Formula	Space group	observed	Method	Result
larnite (Ca2SiO4)	-	refractive index 1.715 (β (larnite), at 589 nm), size of the birefringence 0.016 (β)	HSE06	high-frequency dielectric constant 2.98; optical refractive index 1.73; optical anisotropy Δn 0.024; reflectivity below the band gap 0.071; electronic polarizability 8.14 Å³ per formula unit
In2ZrBr6	P4/mnc	-	HSE06	high-frequency dielectric constant 4.64; optical refractive index 2.15; optical anisotropy Δn 0.031; reflectivity below the band gap 0.134; electronic polarizability 37.0 Å³ per formula unit
Ti(CO3)2	P21/c	-	HSE06	high-frequency dielectric constant 3.58; optical refractive index 1.89; optical anisotropy Δn 0.287; reflectivity below the band gap 0.095; electronic polarizability 11.5 Å³ per formula unit
cubic antiperovskite Ca3BiN	-	-	HSE06	high-frequency dielectric constant 9.14; optical refractive index 3.02; optical anisotropy Δn 0.000; reflectivity below the band gap 0.253; electronic polarizability 20.3 Å³ per formula unit
Ag2MnP2S6	C2/c	-	r²SCAN+rVV10 and HSE06	high-frequency dielectric constant 5.86; optical refractive index 2.42; optical anisotropy Δn 0.419; reflectivity below the band gap 0.173; electronic polarizability 33.4 Å³ per formula unit; highest infrared-active longitudinal optical mode frequency 584 cm-1
NiBr2	R-3m	-	HSE06	high-frequency dielectric constant 4.27; optical refractive index 2.07; optical anisotropy Δn 0.262; reflectivity below the band gap 0.121; electronic polarizability 8.85 Å³ per formula unit
Mo2SeS3	P3m1	-	HSE06	high-frequency dielectric constant 11.7; optical refractive index 3.42; optical anisotropy Δn 1.447; reflectivity below the band gap 0.300; electronic polarizability 20.9 Å³ per formula unit
Na5CoO2S	P4/mmm	-	r²SCAN and HSE06	high-frequency dielectric constant 3.35; vibrational part of the static dielectric constant 6.27; optical refractive index 1.83; optical anisotropy Δn 0.126; reflectivity below the band gap 0.086; electronic polarizability 17.4 Å³ per formula unit
CoB2O4	C2/c	-	r²SCAN+U and HSE06	high-frequency dielectric constant 3.36; vibrational part of the static dielectric constant 5.47; optical refractive index 1.83; optical anisotropy Δn 0.029; reflectivity below the band gap 0.086; electronic polarizability 5.80 Å³ per formula unit
AgCu2TaS4	P-42m	-	r2SCAN	high-frequency dielectric constant 5.31; vibrational part of the static dielectric constant 0.36; optical refractive index 2.30; optical anisotropy Δn 0.117; reflectivity below the band gap 0.156; electronic polarizability 25.8 Å³ per formula unit
Li3(TeO3)(OH)	P2_1/m	-	r²SCAN and r²SCAN+rVV10	high-frequency dielectric constant 2.91; vibrational part of the static dielectric constant 2.99; optical refractive index 1.71; optical anisotropy Δn 0.069; reflectivity below the band gap 0.068; electronic polarizability 9.47 Å³ per formula unit
SnNbF6	C2/m	-	HSE06	high-frequency dielectric constant 2.48; optical refractive index 1.58; optical anisotropy Δn 0.031; reflectivity below the band gap 0.050; electronic polarizability 12.0 Å³ per formula unit
Zn3V4(PO4)6	P-1	-	HSE06	high-frequency dielectric constant 3.28; optical refractive index 1.81; optical anisotropy Δn 0.046; reflectivity below the band gap 0.083; electronic polarizability 42.0 Å³ per formula unit
PtS	P42/m	-	r2SCAN	high-frequency dielectric constant 15.8; vibrational part of the static dielectric constant 0.87; optical refractive index 3.97; optical anisotropy Δn 0.073; reflectivity below the band gap 0.357; electronic polarizability 6.83 Å³ per formula unit
PdS2	C2/m	-	r²SCAN and r²SCAN+rVV10	high-frequency dielectric constant 16.6; vibrational part of the static dielectric constant 1.60; optical refractive index 4.07; optical anisotropy Δn 1.475; reflectivity below the band gap 0.366; electronic polarizability 11.3 Å³ per formula unit
Na4UO5	I4/m	-	HSE06	high-frequency dielectric constant 3.12; optical refractive index 1.77; optical anisotropy Δn 0.046; reflectivity below the band gap 0.077; electronic polarizability 12.9 Å³ per formula unit